First-principles data

Formula	Symmetry	Functional	Dense-line contrast of the mask [%]	Mask ΔBF between two pitches [nm]
cubic Mn7Co	Im-3m	Meep, on r²SCAN	93.6	12.9
tetragonal TaSiAs	P4/nmm	Meep, on r²SCAN	91.3	7.8
DyScHg2	Fm-3m	Meep, on r²SCAN	93.2	14.0
cubic Pt2HgIn3	Pn-3m	Meep, on r²SCAN+rVV10	95.2	11.0
rhombohedral Co3PtSi4	R3	Meep, on r²SCAN	95.4	5.2
Rh5AgIn4	P4/m	Meep, on r²SCAN	99.3	6.7
orthorhombic Sr2LaCu3O7	Pmmm	Meep, on r²SCAN	99.9	16.5
A15 Ta3Ge	Pm-3n	Meep, on r²SCAN	93.7	6.4
hexagonal Tc3Ge	P63/mmc	Meep, on r²SCAN	92.4	9.5
orthorhombic LaOs2B2	Fddd	Meep, on r²SCAN	97.4	5.8
CuPdO2	Pmmm	Meep, on r²SCAN	98.2	6.0
Y2Pt3Cu	R-3m	Meep, on r²SCAN	96.3	6.4
BaOs2Ir2B4	P-4	Meep, on r²SCAN	96.9	6.0
ReOsB4	Pmm2	Meep, on r²SCAN	96.2	5.6
cubic Co3NiSi8	Pm-3m	Meep, on r²SCAN	94.2	5.2
rhombohedral Y2Ir3Cu	R-3m	Meep, on r²SCAN	94.6	6.9
cubic Hf4IrPt3Sn4	P-43m	Meep, on r²SCAN	93.8	6.7
tetragonal AlB2	I41/amd	Meep, on r²SCAN	94.5	4.7
cubic YAu2Sn	Fm-3m	Meep, on r²SCAN	94.4	9.0
Ta7Rh6B8	P6/m	Meep, on r²SCAN	94.6	7.0
tetragonal Nb8Re2O7	P4/mmm	Meep, on r²SCAN	93.7	8.1
hexagonal WIrB4	P-6m2	Meep, on r²SCAN	97.1	5.5
orthorhombic PrRe4Si2	Cmmm	Meep, on r²SCAN	92.7	7.0
orthorhombic BaRe2O6	Pbam	Meep, on r²SCAN	99.9	16.7
rhombohedral Hf2IrAl3	R-3m	Meep, on r²SCAN	95.5	6.3
tetragonal Ta4WAs5	I41	Meep, on r²SCAN	95.0	5.6
C15 LaIr2	-	Meep, on r²SCAN	92.8	9.9
trigonal Mg3IrPt2Bi3	P3m1	Meep, on r²SCAN+rVV10	96.0	6.2
MAB phase Mo2AlB2	-	Meep, on r²SCAN+rVV10	97.4	5.3
orthorhombic WFe2B3	Cmcm	Meep, on r²SCAN	96.9	5.1
Os4GaGe3	R3	Meep, on r²SCAN+rVV10	97.5	5.9
tetragonal SrThOs2Ir2Si4	P-4m2	Meep, on r²SCAN	95.9	5.9